Simulation summary

Calculations on ScPt₂Al₂ (space group P2₁/m) with r2SCAN meta-GGA yield a mean Bader charge (Sc) of 1.69 e, a mean Bader charge (Pt) of -2.76 e and a mean Bader charge (Al) of 1.92 e.

With r2SCAN meta-GGA, we obtain for ScAlB₃ (space group Cmcm) a mean Bader charge (Sc) of 1.54 e, a mean Bader charge (Al) of 2.18 e and a mean Bader charge (B) of -1.24 e.

With r2SCAN+U, we obtain for Y₅Co₂O₁₂ (space group P1) a mean Bader charge (Y) of 2.24 e, a mean Bader charge (Co) of 1.73 e and a mean Bader charge (O) of -1.22 e.

With r2SCAN meta-GGA, we obtain for TiAuSi2 (space group Cmcm) a mean Bader charge (Ti) of 1.31 e, a mean Bader charge (Au) of -1.05 e and a mean Bader charge (Si) of -0.13 e.

Calculations on HfV₂Ga₄ (space group I4/mmm) with r2SCAN meta-GGA yield a mean Bader charge (Hf) of 1.43 e, a mean Bader charge (V) of 0.72 e and a mean Bader charge (Ga) of -0.72 e.

With r2SCAN meta-GGA, we obtain for GaHfSe (space group P4/nmm) a mean Bader charge (Ga) of -0.56 e, a mean Bader charge (Hf) of 1.71 e and a mean Bader charge (Se) of -1.15 e.

With r2SCAN+rVV10, we obtain for C₂₆H₂₈CoF₂N₄O₁₀ (space group P1̄) a mean Bader charge (N) of -1.34 e, a mean Bader charge (H) of 0.30 e, a mean Bader charge (Co) of 1.43 e, a mean Bader charge (C) of 0.36 e, a mean Bader charge (O) of -1.26 e and a mean Bader charge (F) of -0.69 e.

With r2SCAN+rVV10, we obtain for TcHICl₆ (space group P1) a mean Bader charge (Tc) of 1.68 e, a mean Bader charge (H) of 0.42 e, a mean Bader charge (I) of 0.40 e and a mean Bader charge (Cl) of -0.42 e.

With r2SCAN meta-GGA, we obtain for ZrMnSi2 (space group Pbam) a mean Bader charge (Zr) of 1.47 e, a mean Bader charge (Mn) of 0.08 e and a mean Bader charge (Si) of -0.78 e.

With r2SCAN meta-GGA, we obtain for SrCrN₃ (space group Cmcm) a mean Bader charge (Sr) of 1.57 e, a mean Bader charge (Cr) of 1.56 e and a mean Bader charge (N) of -1.04 e.

With r2SCAN+rVV10, we obtain for IrSb₃S₆ (space group P2₁/m) a mean Bader charge (Ir) of 0.58 e, a mean Bader charge (Sb) of 1.24 e and a mean Bader charge (S) of -0.71 e.

Calculations on Zr₂SnSb₂ (space group P4/mbm) with r2SCAN meta-GGA yield a mean Bader charge (Zr) of 1.34 e, a mean Bader charge (Sn) of -0.51 e and a mean Bader charge (Sb) of -1.09 e.

Calculations on Ti₃Sn (space group Pm3̄n) with r2SCAN meta-GGA yield a mean Bader charge (Ti) of 0.60 e and a mean Bader charge (Sn) of -1.80 e.

With r2SCAN meta-GGA, we obtain for KAc(NH2)4 (space group C2/c) a mean Bader charge (K) of 0.84 e, a mean Bader charge (Ac) of 2.27 e, a mean Bader charge (N) of -1.40 e and a mean Bader charge (H) of 0.31 e.

With r2SCAN meta-GGA, we obtain for LaSn₄ (space group Imma) a mean Bader charge (La) of 1.36 e and a mean Bader charge (Sn) of -0.34 e.

Calculations on ZnMnInS₄ (space group Imma) with r2SCAN meta-GGA yield a mean Bader charge (Zn) of 0.98 e, a mean Bader charge (Mn) of 1.37 e, a mean Bader charge (In) of 1.47 e and a mean Bader charge (S) of -0.95 e.